Computed values

PBE predicts that ZnAl2O4 spinel (Fd-3m) has a net magnetization of 0.00 Bohr magnetons per atom.

r²SCAN+rVV10 gives tetragonal Rb₄Tl₄BaO₅ (I4/m) (remark: the magnetic order is undecided) a net magnetization of 0.00 Bohr magnetons per atom.

r2SCAN predicts that orthorhombic BaCa₂Lu₂O₆ (Cmcm) has a net magnetization of 0.00 Bohr magnetons per atom.

r²SCAN+rVV10 predicts that monoclinic NOI (C2/m) has a net magnetization of 0.00 Bohr magnetons per atom.

r2SCAN predicts that tetragonal Ba₂CoTaO₆ (I4/mmm) has a net magnetization of 0.00 Bohr magnetons per atom.

r2SCAN predicts that tetragonal Cu₂BeGeSe₄ (I4̄2m) has a net magnetization of 0.00 Bohr magnetons per atom.

r2SCAN predicts that cubic Ra₂TaMoO₆ (Fm3̄m) has a net magnetization of 0.00 Bohr magnetons per atom.

PBE predicts that tetragonal ScFe₂Rh₅ (P4/mmm) has a net magnetization of 0.00 Bohr magnetons per atom.

PBE predicts that tetragonal YNi₂Ge₂ (I4/mmm) has a net magnetization of 0.00 Bohr magnetons per atom.

PBE predicts that monoclinic LiTlI₄ (C2) has a net magnetization of 0.00 Bohr magnetons per atom.

r2SCAN predicts that triclinic ordered Na₁.₅Li₀.₅GeO₃ (P1) has a net magnetization of 0.00 Bohr magnetons per atom.

r²SCAN+rVV10 gives triclinic TaSiCl₈ (P1̄) a net magnetization of 0.00 Bohr magnetons per atom.

r2SCAN predicts that orthorhombic Sr₂AsF (Cmcm) has a net magnetization of 0.00 Bohr magnetons per atom.

r2SCAN gives cubic NbCd₃ (Pm3̄m) a net magnetization of 0.00 Bohr magnetons per atom.

r²SCAN+rVV10 gives Pt2SnTe2 (C2/m) a net magnetization of 0.00 Bohr magnetons per atom.

vdW-DF-cx predicts that trigonal Bi₄SnTe₇ (P3̄m1) has a net magnetization of 0.00 Bohr magnetons per atom.

r²SCAN+rVV10 predicts that La2Cu4O7 (C2/m) has a net magnetization of 0.00 Bohr magnetons per atom.

r²SCAN+rVV10 gives cubic ordered Rb₀.₂₅K₀.₇₅Cl (Im3̄m) a net magnetization of 0.00 Bohr magnetons per atom.

r2SCAN predicts that defect chalcopyrite CdAl2S4 (I-4) has a net magnetization of 0.00 Bohr magnetons per atom.

r²SCAN+U gives CaCoF6 (R-3) (remark: the magnetic order is undecided) a net magnetization of 0.12 Bohr magnetons per atom.

r2SCAN gives YRuO4 (P2/c) a net magnetization of 0.00 Bohr magnetons per atom.

r2SCAN gives HfAgSn (F-43m) a net magnetization of 0.00 Bohr magnetons per atom.

r2SCAN predicts that rhombohedral Ba₂Pd₃In (R3̄m) has a net magnetization of 0.00 Bohr magnetons per atom.

r2SCAN gives Ba5Pt2Tl (I4/mcm) a net magnetization of 0.00 Bohr magnetons per atom.